Calculated properties

Q: What does DFT-r2SCAN give for Sc2CrO6 [C222]?
A: The formation enthalpy is -2.81 eV atom⁻¹.

Q: What does DFT-HSE06 give for LiGaO2 [Pmc2_1]?
A: The formation enthalpy is -2.11 eV atom⁻¹.

Q: What does DFT (LDA) give for MgPtSn [F-43m]?
A: The formation enthalpy is -0.70 eV atom⁻¹.

Q: What does DFT-HSE06 give for Pb4ZrTi3O12 [I4mm]?
A: The formation enthalpy is -2.41 eV atom⁻¹.

Q: What does DFT-r2SCAN give for Tl2Zr(PO4)2 [P-3]?
A: The formation enthalpy is -2.47 eV atom⁻¹.

Q: What does DFT-r2SCAN give for Y2Sc3Pt2 [C2/c]?
A: The formation enthalpy is -0.85 eV atom⁻¹.

Task: estimate the DFT-PBEsol result for BaSi5 [P6/mmm].
Answer: formation enthalpy -0.13 eV atom⁻¹

Task: estimate the DFT-r2SCAN result for CeYbN2 [R-3m].
Answer: formation enthalpy -1.68 eV atom⁻¹